Simulation summary

- hydrogen-passivated silicon (110) surface, reaction Si2H6(g) + H* → Si2H5* + H2(g) (exchange with a surface group; the molecule's Si atom gives one of its own H atoms to the leaving group, and takes the surface's) at a surface Si atom, 1.25 nm² simulation cell: rev-vdW-DF2//r2SCAN+rVV10 (remark: not checked against measurements) adsorption energy before reaction (negative if bound) -0.24 eV, reaction energy (from the separated reactants to the separated products) -0.27 eV, reaction energy (from the separated reactants to the adsorbed products, before desorption) -0.32 eV, desorption energy of the gaseous product 0.05 eV
- hydroxylated α-cristobalite SiO2(101) (4.9 OH/nm², single silanols), etch step (*O)3SiF + H2S(g) → (*O)2SiF(SH) + *OH (H2S breaking the Si-O back bond), lateral cell size: 1.63 nm²: HSE06-D3(BJ)//r2SCAN+rVV10 (remark: not checked against measurements) adsorption energy before reaction (negative if bound) -0.50 eV, reaction energy (from the separated reactants to the product) 1.08 eV, reaction energy (from the separated reactants to the product, at the best site found) 0.35 eV